Computed values

Sr3Au4Ga4 (Immm) | r2SCAN | single-crystal elastic constant C44 18.3 GPa | single-crystal elastic constant C55 27.9 GPa | single-crystal elastic constant C66 20.9 GPa
Na₃AlP₂ (sodium aluminum phosphide) (Ibam, orthorhombic) | r2SCAN | single-crystal elastic constant C11 36.4 GPa | single-crystal elastic constant C12 23.4 GPa | single-crystal elastic constant C13 14.8 GPa | single-crystal elastic constant C22 60.9 GPa | single-crystal elastic constant C23 23.8 GPa | single-crystal elastic constant C33 56.8 GPa
Mg-Nb-Ru compound MgNb₂Ru₃ (P4/mmm, tetragonal) | r2SCAN | single-crystal elastic constant C11 351 GPa | single-crystal elastic constant C12 139 GPa | single-crystal elastic constant C13 91.1 GPa | single-crystal elastic constant C33 285 GPa | single-crystal elastic constant C44 82.3 GPa | single-crystal elastic constant C66 106 GPa
C₉H₆N₃O₇Tb (P1̄, triclinic) | r²SCAN+rVV10 | single-crystal elastic constant C24 -20.8 GPa | single-crystal elastic constant C25 1.4 GPa | single-crystal elastic constant C26 -8.4 GPa | single-crystal elastic constant C34 -12.8 GPa | single-crystal elastic constant C35 13.0 GPa | single-crystal elastic constant C36 -0.6 GPa
Ag₂MnSnSe₄ (silver manganese tin selenide) (Pmn2₁, orthorhombic) | r²SCAN+rVV10 | single-crystal elastic constant C44 10.8 GPa | single-crystal elastic constant C55 9.1 GPa | single-crystal elastic constant C66 8.2 GPa
CH₃Cl₃Te (P2₁/c, monoclinic) | r²SCAN+rVV10 | single-crystal elastic constant C11 19.9 GPa | single-crystal elastic constant C12 8.6 GPa | single-crystal elastic constant C13 9.1 GPa | single-crystal elastic constant C22 14.6 GPa | single-crystal elastic constant C23 10.4 GPa | single-crystal elastic constant C33 17.8 GPa
Hf4GaSi (P4/mcc) | r2SCAN | single-crystal elastic constant C11 236 GPa | single-crystal elastic constant C12 82.9 GPa | single-crystal elastic constant C13 83.6 GPa | single-crystal elastic constant C33 257 GPa | single-crystal elastic constant C44 112 GPa | single-crystal elastic constant C66 84.2 GPa
MnZnP₂O₇ (P1̄, triclinic) | r²SCAN+U | single-crystal elastic constant C44 42.0 GPa | single-crystal elastic constant C55 70.2 GPa | single-crystal elastic constant C66 68.7 GPa | single-crystal elastic constant C14 3.1 GPa | single-crystal elastic constant C15 8.1 GPa | single-crystal elastic constant C16 -0.1 GPa